Task: estimate the GGA-PBEsol result for randomly placed Br atoms on Al sites in Al in Fm-3m (5.8 per 100 lattice sites) (remark: the lattice partly rebuilt itself on relaxing; a cell changed shape, which a film might not allow).
Answer: typical distance from Br to the nearest Br 3.87 Å, typical distance from Br to the nearest Al 2.58 Å and typical distance from Al to the nearest Al 2.76 Å